At the PBEsol on r2SCAN geometries level, an additional zinc atom in the amorphous Si2N2O matrix (charge state 0, averaged over the lowest-energy site in each cell) (remark: not checked against measurements; a learned potential made the glass; the guest binds to a flaw of the glass in some cells; the glass settled further in some cells) shows a solution energy with bulk zinc as the reference state of 0.89 eV and a solution energy relative to a free Zn atom of -0.70 eV.
At the PBEsol level, diffusion of the interstitial Al along the (11-22) twin boundary in WC-type TaN (remark: not checked against measurements; some host atoms leave their sites in the lowest form) shows an activation energy for migration along [1-100] of 2.52 eV, an activation energy for migration along [11-2-3] of 0.67 eV, a lowest-direction migration energy relative to bulk of -2.00 eV and a migration barrier in the easiest direction minus the bulk's, plus the segregation energy of -11.30 eV.
According to detailed balance with unit sticking on rev-vdW-DF2, MoO2Br on the Mo/Si-terminated (110) surface of tetragonal MoSi2 (remark: this method missed its lab check on binding energies) has a log10 of the desorption rate constant in s⁻¹ at 200 °C of -30.0, a log10 of the desorption rate constant in s⁻¹ at 300 °C of -21.6 and a log10 of the desorption rate constant in s⁻¹ at 400 °C of -15.7.
According to r2SCAN, Ge at the hcp Ru (21-31) twin grain boundary (substitutional at the most open Ru site, one solute per 0.93 nm²) (remark: this method missed its lab check) has a segregation energy from substitutional solution in bulk ruthenium (negative when the solute is bound) of -0.84 eV.
According to r2SCAN+rVV10, the reaction Zn-O + H2 → Zn-H + H-O of one molecule with one Zn-O bond in a-Zn2SiO4 (representative Zn–O bond of 1.87 Å, attacked Zn 4-coordinated by O, leaving O bonded to 1 Si and 2 Zn at 111° and 127° to the bond, reactant complex with the molecule alongside) (remark: a learned potential made the glass) has a separation between the Zn under attack and the departing O of 1.87 Å, a Zn(attacked)–H(attacking, from the molecule) distance of 4.92 Å, an internuclear distance r between the attacking and transferred H atoms of the molecule of 0.75 Å and a d(O_leaving–H_transferred) of 5.31 Å.
At the optB88-vdW//rev-vdW-DF2 level, the reaction PtF6(g) + 3 chd(g) → Pt(s) + 3 C6H6(g) + 6 HF(g) (chd: 1,3-cyclohexadiene) (remark: this method missed its lab check, putting depositions too far uphill) shows a ΔE_elec of reaction of -8.94 eV, a ΔrG at 200 °C, pi = 1 bar for every gas of -12.27 eV, a ΔrG at 300 °C, pi = 1 bar for every gas of -12.92 eV and a ΔrG at 400 °C, pi = 1 bar for every gas of -13.58 eV.
According to HSE06, the C–Sn complex (C_i–Sn_C) in diamond (carbon) (ground-state configuration in each charge state) (remark: depends on the cell's size) has a lowest principal value of the defect elastic dipole, q = -1, Fermi energy at the valence-band maximum (expansion positive) of 54.4 eV, an intermediate principal value of the elastic dipole tensor (positive = expansive) for charge state -1, Fermi level at the VBM of 66.5 eV and a highest principal component of the elastic dipole tensor, P_max (charge state -1, Fermi level at the valence band maximum, positive for expansion of the host) of 115.8 eV.
According to rev-vdW-DF2, the reaction Ni(dmap)2* → Ni(CH3N(CH3)CHCH(CH3)O)(dmap)* + H* on Ni/Si-terminated NiSi(111) precovered with 3.9 I per nm² (1.54 nm² cell, dmap: 1-dimethylamino-2-propoxide) (remark: the barrier may be far too high, as the path may not begin at the reactant's lowest pose; the layer rearranges into a higher form than its reference, and a lower one may exist) has a transition-state C–H bond length for the bond being broken of 2.29 Å, a magnitude of the TS imaginary frequency with the slab atoms held fixed of 109 cm^-1, a net Bader charge of the adsorbate at the transition state of -1.30 e and a ZPE correction to the forward barrier of -0.12 eV.
According to G0W0@ωB97X-D3(BJ)//ωB97X-D3(BJ), gaseous SeH(SiMe3) (name: hydrido(trimethylsilyl)selenium) (remark: not checked against measurements) has an ionisation energy of occupied level 9, counted from the highest, degenerate levels grouped of 21.6 eV, an ionisation energy of occupied level 10, counted from the highest, degenerate levels grouped of 22.3 eV and an ionisation energy of occupied level 11, counted from the highest, degenerate levels grouped of 23.2 eV.
At the PBEsol level, a single Mo adatom on Al(111) with Mn in a quarter of its top layer (remark: not checked against measurements; the adatom is metastable, as it's lower once it enters or rearranges the surface; the adatom is partly embedded, or the surface buckles under it; the added element's arrangement is assumed) shows a barrier for replacement of a surface-layer atom by the adatom (exchange process) of 0.278 eV.
At the LAK on r2SCAN geometries level, an O atom (bonded to 4 Zn; 3.46 Å from the defect) at an O vacancy (charge +2; the missing O was bonded to 4 Zn; nearest metals Zn at 2.1 Å, Zn at 2.6 Å, Zn at 2.7 Å, Zn at 2.8 Å and Zn at 3.4 Å) in amorphous Ga-Zn oxide (Ga:Zn = 1:5) (remark: such values missed their lab check; a learned potential made the glass) shows a C_Q (e²qQ/h) of ¹⁷O of -1.97 MHz.
At the level of a mean-field microkinetic model on RPBE//rev-vdW-DF2 (worse than guessing on published processes), the Co(iPr-dad)2/SiHCl3/H2 thermal ALD process for CoSi2 on CoSi2(110) with mixed Co/Si termination (doses: 10 Pa for 2 s then 100 Pa for 10 s then 100 Pa for 10 s, with 5 s purges, iPr-dad: 1,4-diisopropyl-1,4-diazabutadiene) (remark: this model missed its lab check; the model has no sink for the precursor's carbon, so any that stays limits growth; some by-products' volatility is assumed; no growth of CoSi2; that may be false, as this functional puts deposition too far uphill) shows a net Co growth per cycle at 100 °C of 0.00 atoms/nm², a net Si growth per cycle at 100 °C of 0.00 atoms/nm², a net Co growth per cycle at 300 °C of -0.0068 atoms/nm² and a net Si growth per cycle at 300 °C of -0.014 atoms/nm².